{"formula": "polar orthorhombic (space group No. 29, Pca2_1) HfO2 containing W on 6.25% of cation sites and compensating cation-site vacancies on 3.12% of cation sites", "case": "stress-free, one Hf29W2O64 SQS, homogeneous ferroelectric reversal along the tetragonal-mediated path", "xc": "r2SCAN+rVV10", "remark": "not checked against measurements; the tetragonal structure is distorted", "activation barrier for ferroelectric switching [meV per formula unit]": 66.0, "energy of the polarization-reversed state with respect to the starting state, for a fixed dopant arrangement [meV per formula unit]": 3.4, "P_s along c (ΔP/2) [μC cm⁻²]": 54.1}
{"formula": "scandium-doped wurtzite GaN (33.3% of cation sites)", "case": "(0001) film, -3% biaxial strain, one Ga32Sc16N48 SQS, lowest-barrier unconstrained switching path found, 48 f.u.", "xc": "r2SCAN+rVV10", "remark": "not checked against measurements", "activation barrier for ferroelectric switching [meV per formula unit]": 94.7}
{"formula": "(Mg, Ta)-codoped w-AlN with Mg on 25% and Ta on 12.5% of cation sites", "case": "(0001) film with ε_xx = ε_yy = -2% in the film plane, one Al30Mg12Ta6N48 SQS supercell, all dipoles reversed together via the layered hexagonal structure", "xc": "HSE06 on r2SCAN+rVV10 geometries", "remark": "not checked against measurements", "activation barrier for ferroelectric switching [meV per formula unit]": 373.9}
{"formula": "polar orthorhombic ZrO2 (space group 29) with cation-site Ba at 3.12% and compensating O vacancies on 1.56% of the O sublattice", "case": "uniform switching with polar-spacer interchange, (111) film, ε_biax = 0%, one quasirandom Zr31BaO63 cell", "xc": "DFT-PBEsol", "remark": "not checked against measurements", "activation barrier for ferroelectric switching [meV per formula unit]": 51.0, "energy of the polarization-reversed state with respect to the starting state, for a fixed dopant arrangement [meV per formula unit]": 27.8, "P_s along c (ΔP/2) [μC cm⁻²]": 49.4}
{"formula": "polar orthorhombic ZrO2 (space group 29) with cation-site Y at 6.25% and compensating O vacancies on 1.56% of the O sublattice", "case": "(001) film, -2% biaxial strain, one Zr30Y2O63 SQS, lowest-barrier unconstrained switching path found, 32 f.u.", "xc": "DFT-PBEsol", "remark": "not checked against measurements", "activation barrier for ferroelectric switching [meV per formula unit]": 23.4}
{"formula": "polar orthorhombic ZrO2 (space group 29) with cation-site Ni at 3.12% and compensating O vacancies on 1.56% of the O sublattice", "case": "zero stress, one Zr31NiO63 SQS supercell, coherent switching, oxygen moving across the cation planes, Pbcm pathway", "xc": "DFT (LDA)", "remark": "not checked against measurements", "activation barrier for ferroelectric switching [meV per formula unit]": 131.3, "energy of the polarization-reversed state with respect to the starting state, for a fixed dopant arrangement [meV per formula unit]": 0.0, "P_s along c (ΔP/2) [μC cm⁻²]": 66.0}
{"formula": "wurtzite-type AlN with scandium on 25% of the cation sites, filling adjoining basal planes sequentially", "case": "stress-free Al36Sc12N48 supercell, coherent polarization reversal via the layered hexagonal structure", "xc": "DFT-PBEsol", "remark": "not checked against measurements", "activation barrier for ferroelectric switching [meV per formula unit]": 117.5, "energy of the polarization-reversed state with respect to the starting state, for a fixed dopant arrangement [meV per formula unit]": -0.3}
{"formula": "strontium-doped wurtzite ZnO (8.33% of cation sites)", "case": "cell relaxed to zero stress, single Zn44Sr4O48 SQS, lowest-energy polarization inversion path found with no imposed uniformity, 48 f.u.", "xc": "DFT (LDA)", "remark": "not checked against measurements", "activation barrier for ferroelectric switching [meV per formula unit]": 54.2}
{"formula": "indium-doped wurtzite Ga0.75Sc0.25N (8.33% of cation sites)", "case": "0 GPa, one Ga32Sc12In4N48 quasirandom supercell, spatially uniform +P to −P switching through P6_3/mmc", "xc": "r2SCAN+rVV10", "remark": "not checked against measurements", "activation barrier for ferroelectric switching [meV per formula unit]": 259.6, "energy of the polarization-reversed state with respect to the starting state, for a fixed dopant arrangement [meV per formula unit]": 6.2, "P_s along c (ΔP/2) [μC cm⁻²]": 119.5}
{"formula": "lutetium-doped wurtzite Al0.83Sc0.17N (12.5% of cation sites)", "case": "cell relaxed to zero stress, single Al34Sc8Lu6N48 SQS, lowest-energy polarization inversion path found with no imposed uniformity, 48 f.u.", "xc": "HSE06 on r2SCAN+rVV10 geometries", "remark": "not checked against measurements", "activation barrier for ferroelectric switching [meV per formula unit]": 52.2}
{"formula": "Hf0.5Zr0.5O2 (polar orthorhombic, No. 29) doped with Lu and Ta on 6.25% and 6.25% of the cation sites respectively", "case": "stress-free, one Hf14Zr14Lu2Ta2O64 SQS, homogeneous ferroelectric reversal along the tetragonal-mediated path", "xc": "r2SCAN+rVV10", "remark": "not checked against measurements", "activation barrier for ferroelectric switching [meV per formula unit]": 58.3, "energy of the polarization-reversed state with respect to the starting state, for a fixed dopant arrangement [meV per formula unit]": -3.2, "P_s along c (ΔP/2) [μC cm⁻²]": 53.6}
{"formula": "polar orthorhombic (Pca21) HfO2 with Lu on 3.12% of the cation sites and Ta on 3.12% of the cation sites", "case": "stress-free, one quasi-random Hf30LuTaO64 cell, uniform polarization reversal with oxygen crossing the cation planes, through Pbcm", "xc": "r2SCAN+rVV10", "remark": "not checked against measurements", "activation barrier for ferroelectric switching [meV per formula unit]": 165.8, "energy of the polarization-reversed state with respect to the starting state, for a fixed dopant arrangement [meV per formula unit]": 0.2, "P_s along c (ΔP/2) [μC cm⁻²]": 68.2}
{"formula": "polar orthorhombic (Pca21) HfO2 with Mg on 3.12% of the cation sites and compensating vacancies on 1.56% of the O sites", "case": "(111) film at -2% biaxial strain, one quasi-random Hf31MgO63 cell, uniform polarization reversal with oxygen crossing the cation planes, through Pbcm", "xc": "r2SCAN+rVV10", "remark": "not checked against measurements", "activation barrier for ferroelectric switching [meV per formula unit]": 147.1, "energy of the polarization-reversed state with respect to the starting state, for a fixed dopant arrangement [meV per formula unit]": 0.7, "P_s along c (ΔP/2) [μC cm⁻²]": 65.5, "spontaneous polarization P_s perpendicular to the film plane [μC cm⁻²]": 39.1}
{"formula": "polar orthorhombic ZrO2 (space group 29) with cation-site Mg at 3.12% and compensating O vacancies on 1.56% of the O sublattice", "case": "ε = +1% (biaxial), (001) film, Zr31MgO63 SQS supercell, uniform P reversal, oxygen moving across the cation planes via a Pbcm structure", "xc": "r2SCAN+rVV10", "remark": "not checked against measurements", "activation barrier for ferroelectric switching [meV per formula unit]": 130.1, "energy of the polarization-reversed state with respect to the starting state, for a fixed dopant arrangement [meV per formula unit]": 0.0, "P_s along c (ΔP/2) [μC cm⁻²]": 66.9}
{"formula": "Hf0.5Zr0.5O2 (Pca2₁) doped with Ce at 3.12% of the cation sublattice", "case": "zero stress, one Zr16Hf15CeO64 SQS supercell, coherent switching, oxygen moving across the cation planes, Pbcm pathway", "xc": "r2SCAN+rVV10", "remark": "not checked against measurements", "activation barrier for ferroelectric switching [meV per formula unit]": 146.1, "energy of the polarization-reversed state with respect to the starting state, for a fixed dopant arrangement [meV per formula unit]": 0.0, "P_s along c (ΔP/2) [μC cm⁻²]": 67.7}
{"formula": "wurtzite AlN with Ca on 4.17% of the cation sites and Si on 4.17% of the cation sites", "case": "stress-free, one quasi-random Al44Ca2Si2N48 cell, uniform polarization reversal through the layered hexagonal structure", "xc": "DFT (LDA)", "remark": "not checked against measurements", "activation barrier for ferroelectric switching [meV per formula unit]": 208.9, "energy of the polarization-reversed state with respect to the starting state, for a fixed dopant arrangement [meV per formula unit]": 2.6, "P_s along c (ΔP/2) [μC cm⁻²]": 134.6}
{"formula": "lanthanum-doped wurtzite Ga0.75Sc0.25N (4.17% of cation sites)", "case": "cell relaxed to zero stress, single Ga34Sc12La2N48 SQS, lowest-energy polarization inversion path found with no imposed uniformity, 48 f.u.", "xc": "DFT-PBEsol", "remark": "not checked against measurements", "activation barrier for ferroelectric switching [meV per formula unit]": 80.3}
{"formula": "polar orthorhombic (Pca21) ZrO2 with Sn on 6.25% of the cation sites", "case": "stress-free, one quasi-random Zr30Sn2O64 cell, uniform polarization reversal with oxygen crossing the cation planes, through Pbcm", "xc": "DFT (LDA)", "remark": "not checked against measurements", "activation barrier for ferroelectric switching [meV per formula unit]": 130.1, "energy of the polarization-reversed state with respect to the starting state, for a fixed dopant arrangement [meV per formula unit]": 0.2, "P_s along c (ΔP/2) [μC cm⁻²]": 67.6}
{"formula": "polar orthorhombic (Pca21) Hf0.5Zr0.5O2 with Ca on 3.12% of the cation sites and compensating vacancies on 1.56% of the O sites", "case": "(111) film at +2% biaxial strain, one quasi-random Zr16Hf15CaO63 cell, uniform polarization reversal with oxygen crossing the cation planes, through Pbcm", "xc": "r2SCAN+rVV10", "remark": "not checked against measurements", "activation barrier for ferroelectric switching [meV per formula unit]": 157.5, "energy of the polarization-reversed state with respect to the starting state, for a fixed dopant arrangement [meV per formula unit]": -0.7, "P_s along c (ΔP/2) [μC cm⁻²]": 69.5, "spontaneous polarization P_s perpendicular to the film plane [μC cm⁻²]": 39.5}
{"formula": "(Mg, Nb)-codoped w-GaN with Mg on 16.7% and Nb on 8.33% of cation sites", "case": "0 GPa, one Ga36Mg8Nb4N48 quasirandom supercell, spatially uniform +P to −P switching through P6_3/mmc", "xc": "DFT (LDA)", "remark": "not checked against measurements", "activation barrier for ferroelectric switching [meV per formula unit]": 302.4, "energy of the polarization-reversed state with respect to the starting state, for a fixed dopant arrangement [meV per formula unit]": 4.5, "P_s along c (ΔP/2) [μC cm⁻²]": 131.0}
{"formula": "polar orthorhombic (Pca21) Hf0.5Zr0.5O2 with Mg on 3.12% of the cation sites and compensating vacancies on 1.56% of the O sites", "case": "(111) film at -2% biaxial strain, one quasi-random Zr16Hf15MgO63 cell, lowest unconstrained path found for polarization reversal in 32 formula units", "xc": "DFT-PBEsol", "remark": "not checked against measurements", "activation barrier for ferroelectric switching [meV per formula unit]": 25.2}
{"formula": "ZrO2 (Pca2₁) doped with Ti at 6.25% of the cation sublattice", "case": "(001)-oriented film at -1% epitaxial strain, biaxial, one Zr30Ti2O64 special quasirandom structure, uniform switching through the t-phase", "xc": "DFT (LDA)", "remark": "not checked against measurements", "activation barrier for ferroelectric switching [meV per formula unit]": 40.4, "energy of the polarization-reversed state with respect to the starting state, for a fixed dopant arrangement [meV per formula unit]": 2.6, "P_s along c (ΔP/2) [μC cm⁻²]": 60.1}
{"formula": "Y-doped, O-deficient Pca2_1 HfO2 with Y on 6.25% of cation sites and O vacancies on 1.56% (charge-compensating) plus 3.12% (uncompensated) of the O sites", "case": "stress-free, one Hf30Y2O61 SQS, homogeneous ferroelectric reversal along the tetragonal-mediated path", "xc": "DFT (LDA)", "remark": "not checked against measurements; an electronic state is unsure", "activation barrier for ferroelectric switching [meV per formula unit]": 66.0, "energy of the polarization-reversed state with respect to the starting state, for a fixed dopant arrangement [meV per formula unit]": 25.4, "P_s along c (ΔP/2) [μC cm⁻²]": 52.7}
{"formula": "polar orthorhombic (Pca21) Hf0.5Zr0.5O2 with Y on 6.25% of the cation sites and compensating vacancies on 1.56% of the O sites", "case": "(001) film at +2% biaxial strain, one quasi-random Hf15Zr15Y2O63 cell, uniform polarization reversal through the tetragonal structure", "xc": "r2SCAN+rVV10", "remark": "not checked against measurements; the tetragonal structure is no minimum here, so the path may pass by others", "activation barrier for ferroelectric switching [meV per formula unit]": 44.7, "energy of the polarization-reversed state with respect to the starting state, for a fixed dopant arrangement [meV per formula unit]": 14.8, "P_s along c (ΔP/2) [μC cm⁻²]": 41.9}